First-principles data

At the MACE-MPA-0 (machine-learned potential) level, CuMn4Hf5 (No. 123) (+1.2% [110] uniaxial strain) shows a volume of 16.2 Å³ per atom.
At the PBEsol level, Cu3AsS3Se (No. 8) ((010)-plane biaxial strain: -0.75%) shows a volume of 18.6 Å³ per atom.
At the PBEsol level, MnCu4Te4 (No. 121) shows a volume of 22.4 Å³ per atom.
According to r2SCAN, TiHfFeLiO6 (No. 146) has a volume of 10.7 Å³ per atom.
At the HSE06 level, W5AlTa4 (No. 123) ((100)-plane biaxial strain: +1.2%) shows a volume of 16.7 Å³ per atom.
According to Stillinger-Weber (force field), ordered Hg0.5Zn0.5Se (No. 1) (Cm atomic arrangement with 58% mixed pairs) has a volume of 25.3 Å³ per atom.
At the r2SCAN level, ordered Mg0.25Zn0.75Te (No. 215) shows a volume of 29.9 Å³ per atom.
At the r2SCAN level, Cs2GeF2Br2Cl2 (No. 69) shows a volume of 30.1 Å³ per atom.